When monolayer Ga2S3 in the α-In2Se3 structure (at +4% biaxial strain, in a form that is polar, but stacked as AbBaC, on the polar form's lattice) is calculated with r²SCAN (remark: not checked against measurements), the energy relative to the polar form is 3.21 meV per 5-atom cell.